| crystal | system | theory | shortest W–N bond length [Å] | longest W–N bond [Å] | height h above the top non-H atom of the adsorbate-free slab [Å] |
|---|---|---|---|---|---|
| SiO2(101) (α-cristobalite, single SiOH: 4.9 nm⁻²) | W atom (in a molecule with no bond to the surface; bonded to 4 N) of intact adsorbed W(NtBu)2(NMe2)2, adsorbed at a surface density of 0.61 × 10¹⁴ per cm² | r²SCAN+rVV10 | 1.75 | 2.01 | 3.0 |